Q: What does DD-PBE0 on HSE06 geometries give for silicon on the aluminum site paired with a vacant aluminum site in 2H-AlN (charge +1, spin 3/2, about C1 symmetry, nucleus: N with 3 Al at 1.87 to 1.89 Å, with the most spin) (remark: the ground state is unsure)?
A: The ¹⁴N isotropic hyperfine coupling constant is 9.04 MHz, the axial part b of the ¹⁴N hyperfine interaction (A∥ = a_iso + 2b) is 12.5 MHz, the ¹⁴N nuclear quadrupole coupling constant is 5.64 MHz and the spin-up minus spin-down electron count in the atom's Voronoi cell is 0.842 electrons.

Q: What does HSE06 hybrid DFT give for carbon on the nitrogen site paired with silicon on the boron site in c-BN (charge +1, spin 1/2, about C3v symmetry, nucleus: N with 4 B at 1.56 Å, 4.95 Å from the atom with the most spin, mean of 3 alike) (remark: probably depends on the cell's size)?
A: The ¹⁴N isotropic hyperfine coupling constant is 0.98 MHz, the axial part b of the ¹⁴N hyperfine interaction (A∥ = a_iso + 2b) is 0.96 MHz, the ¹⁴N nuclear quadrupole coupling constant is 0.10 MHz, the spin-up minus spin-down electron count in the atom's Voronoi cell is 0.014 electrons, the local s-channel spin population (PAW-sphere projection) is 0.001 electrons and the spin-up minus spin-down p occupation in the atom's PAW sphere is 0.012 electrons.